Calculated properties

Crystal & Space group & Case & Method & Remark & Result \\
\hline
Heusler SnCuRh2 & Fm-3m & +3.6% biaxial strain in the (001) plane & DFT-PBE & - & density of states within about 0.2 eV of the Fermi level 0.389 states/eV per atom; mean Fermi velocity 5.300 10⁵ m/s; energy relative to the unstrained cell 20.98 meV/atom; mean in-plane stress, positive in tension 6.529 GPa \\
CuCoSe2 & P3m1 & - & PET-OMat-S (machine-learned potential) & not the ground state; without LO-TO splitting & highest zone-center phonon frequency 253 cm-1 \\